DFT results

[r²SCAN+rVV10] Sc-substituted wurtzite AlN (16.7% cation-site substitution), (0001) layer biaxially strained by +2%, one quasi-random Al40Sc8N48 structure, one polar domain (remark: not checked against measurements): piezoelectric constant e33 = 2.57 C m⁻², piezoelectric constant e31 = -0.61 C m⁻², piezoelectric constant e15 = -0.15 C m⁻², piezoelectric modulus e31,f of a laterally clamped film = -1.95 C m⁻²
[harmonic transition-state theory on optB88-vdW//rev-vdW-DF2] elementary step NH2NH* → NHNH* + H* on F-covered Rh(111) with 11.9 preadsorbed F atoms per nm², surface cell area 1.01 nm² (remark: the same calculation in rev-vdW-DF2 missed its lab check on clean surfaces' barriers; the barrier may be too high, as the path starts above the reactants' lowest state): lg(k_fwd/s⁻¹) at 200 °C = -16.3, lg(k_fwd/s⁻¹) at 300 °C = -11.1, lg(k_fwd/s⁻¹) at 400 °C = -7.5, common logarithm of the rate constant of the back reaction in s⁻¹ per site, at 300 °C and unit coverages = -1.0
[ωB97M-V//ωB97X-D3(BJ)] homogeneous gas reaction in which IrF6 and BH3 swap ligands to yield IrHF5 and BH2F (remark: not checked against measurements; strong spin-orbit coupling is left out): 298 K reaction enthalpy = -165.7 kJ mol⁻¹, ΔG_rxn (100 °C, 1 bar) = -182.8 kJ mol⁻¹, ΔG_rxn (200 °C, 1 bar) = -186.8 kJ mol⁻¹, ΔG_rxn (300 °C, 1 bar) = -190.6 kJ mol⁻¹, ΔG_rxn (400 °C, 1 bar) = -194.3 kJ mol⁻¹
[PBEsol at r²SCAN's lattice] 4H-SiC, interstitial H atom (H_i), 4H polytype, charge -1, C3v symmetry, local vibrational mode: the 2nd highest of 2, 2-fold degenerate: harmonic wavenumber for a supercell of 96 lattice sites with single-k-point sampling = 1410 1/cm
[PW6B95-D3(BJ)//ωB97X-D3(BJ)] reactant complex (RC) for the insertion reaction MoOCl3 + SiH2 → MoO(SiH2Cl)Cl2 in the gas phase, spin multiplicity 2 (remark: not checked against measurements): relative enthalpy ΔH at 298 K (isolated reactants taken as zero) = -67.2 kJ mol⁻¹
[LAK on r²SCAN geometries] amorphous indium zinc oxide with an atomic In:Zn ratio of 1:3, In atom (with a share of the trapped electrons; neighbours O at 2.08, 2.12, 2.22 and 2.33 Å; nearest metal In at 2.79 Å; 2.96 Å from the defect) at interstitial H (charge -1; as a hydroxyl; nearest metals Zn at 2.4 Å, Zn at 2.5 Å, Zn at 2.6 Å, Zn at 2.6 Å and Zn at 2.7 Å) (remark: such values missed their lab check, which had only other elements; a learned potential made the glass; it may ionize in a larger cell; metals trap two of the electrons, and in HSE06 such forms are almost never as stable as charge +1): ¹¹⁵In quadrupole coupling C_Q (eQV_zz/h) = 194 MHz, EFG asymmetry parameter η = 0.72
[r2SCAN] Y5S7 (C2/m), r2SCAN structure, axes b < c < a: average Fermi velocity = 6.03 ×10⁵ m/s
[r²SCAN+rVV10] aminated monoclinic HfO2(001) slab (bridging NH2: 3.8 nm⁻², bridging OH: 3.8 nm⁻²) with 5.7 HCl nm⁻² adsorbed, removal of one surface atom as HfCl4(g), 1.05 nm² surface cell (remark: not checked against measurements; a rebuilt layer, which a real surface needn't reach; an upper bound; the starting surface has a lower form): lowest removal energy found among the sites, with any ligands supplied by the surface = 4.88 eV
[optB88-vdW//r²SCAN+rVV10] clean TiN(100) surface, reaction Ta(NMe2)5 → Ta(NMe2)4* + NMe2* (Ta(NMe2)5 = pentakis(dimethylamido)tantalum), 1.16 nm² supercell (remark: r2SCAN+rVV10 missed its lab check on barriers; crowded by its periodic images): activation barrier from the adsorbed state = 1.14 eV, saddle-point energy relative to the isolated reactants = -0.65 eV
[rev-vdW-DF2 on r²SCAN+rVV10 geometries] Cu single atom on free-standing 1L h-BN with a four-atom vacancy cluster (one N plus three neighbours) terminated by 6 H, one per rim atom (remark: not checked against measurements): permeation barrier across the sheet, referenced to the landing site = 0.69 eV
[RPBE//rev-vdW-DF2] reaction RuCp2* → Ru(cyclo[CCHCHCHCH])(Cp)* + H* on Ru(0001) precovered with 7.5 H per nm², surface cell area 1.59 nm² (remark: the reactant is unbound in this method, so this means little): ETS − EIS, with the adsorbed reactant as initial state = 0.19 eV
[PBEsol on HSE06 geometries] HfSiO4 (I4_1/amd), H–H complex (H_i–H_i), spin-1/2 center with charge -1 and roughly C2 symmetry (remark: this charge is never the stable one): spin population summed over all H atoms = 0.59 electrons, spin population summed over all Hf atoms = 0.03 electrons, spin population summed over all O atoms = 0.29 electrons, spin population summed over all Si atoms = 0.08 electrons